DFT results

Compound, Space group, Case, Method, Remark, Formation energy [eV per atom], lab value
Pb2ZrTiO6, "P4mm, No. 99", -, DFT-LDA, doubtful: it includes the strain energy of another functional's geometry, -2.7, -
AuCu2In, "F-43m, No. 216", -, DFT (PBE), -, 0.0, -
CrNbO4, "Cmmm, No. 65", -, DFT (PBE), -, -2.4, -
Ca2TiRuO6, "P4/mmm, No. 123", -, DFT (PBEsol), doubtful: it includes the strain energy of another functional's geometry, -2.5, -
Na6CTe, "Pmmm, No. 47", -, PET-OMAD-S (machine-learned potential), -, 0.3, -
Ag3Cu5O4, "C2, No. 5", -, PBEsol+D3(BJ), doubtful: it includes the strain energy of another functional's geometry, -0.1, -
Al3Ga2Sb3As2, "R3m, No. 160", -, PET-OMat-S (machine-learned potential), -, -0.2, -
ordered InSe0.25S0.75, "Pm, No. 6", -, DFT (PBE), doubtful: it includes the strain energy of another functional's geometry, -0.5, -
InGaPSb, "R3m, No. 160", -, PBE+D3(BJ), -, 0.0, -
CuInSe2, P-4m2, -, DFT-LDA, -, -0.4, CuInSe2 (I-42d): formation enthalpy -200 kJ/mol
ordered PbS0.5Se0.5, "R-3m, No. 166", -, RPBE, doubtful: it includes the strain energy of another functional's geometry, -0.5, -
KYZn6P5, I4mm, -, SevenNet-0 (machine-learned potential), -, -0.4, -
Zr2CN, "Pnma, No. 62", -, DFT (PBEsol), -, -1.3, -
SnGe2SeTe2, "P-3m1, No. 164", -, DFT-LDA, -, -0.2, -
NaMnFeF6, "P321, No. 150", -, PBE+U, -, -2.9, -
ordered Sn0.75Ge0.25Se, "P4/mmm, No. 123", -, r2SCAN meta-GGA, -, -0.3, -
Ga2NI, P3m1, -, r2SCAN meta-GGA, doubtful: it includes the strain energy of another functional's geometry, 0.1, -
Zn7S4Se3, "R3m, No. 160", R3m order with 14% unlike pairs, PET-OMat-S+D3(BJ) (machine-learned potential), -, -0.8, -
Hg3In2S6, P3m1, -, PET-OMat-S (machine-learned potential), doubtful: it includes the strain energy of another functional's geometry, -0.3, -
MoReS2Se2, "P-6m2, No. 187", -, PBE+D3(BJ), -, -0.5, -
ZrPtSe2Te2, -, two-dimensional (2D) nanosheet, DFT (PBE), -, -0.7, -
TlMn7O12, Im-3, -, PBE+U, -, -1.8, -
MnFe2PtNi8, "Pmm2, No. 25", -, DFT (PBEsol), -, -0.1, -
IrO2, -, sheet, DFT (PBEsol), -, -0.6, -
TaV2Si3C6, P3m1, -, DFT (PBE), doubtful: it includes the strain energy of another functional's geometry, 0.0, -
ScB7P8, "Pmm2, No. 25", -, r²SCAN+D3(BJ), -, 0.0, -
Ca2FeTaO6, I4/m, -, RPBE, not the ground state; doubtful: it includes the strain energy of another functional's geometry, -2.6, -
MnFePtNi, "Pmm2, No. 25", -, DFT-LDA, doubtful: it includes the strain energy of another functional's geometry, 0.0, -
wurtzite HgSe, -, -, MACE-MPA-0 (machine-learned potential), -, -0.2, "HgSe (α, F-43m): formation enthalpy -60 kJ/mol (298.15 K, third-law evaluation, gas flow vapour pressure)"
WSiC2, "P3m1, No. 156", -, RPBE, doubtful: it includes the strain energy of another functional's geometry, 0.2, -
MnIr2NiAl4, "Cmmm, No. 65", -, RPBE, doubtful: it includes the strain energy of another functional's geometry, -0.7, -
Sn2Pb7Si, "R3m, No. 160", -, DFT (PBE), -, 0.3, -